formula, space group, theory, volume per atom [Å3/atom]
ordered GaSb0.75As0.25, P63mc, r²SCAN+rVV10, 26.9
Y6VO12 (yttrium vanadium oxide), R-3, DFT (r2SCAN), 13.1
Na2CaAl2SiO4(PO4)2, Ibca, DFT (r2SCAN), 10.0
Ti2V5W2Cd5 intermetallic, P4/mmm, DFT (r2SCAN), 16.9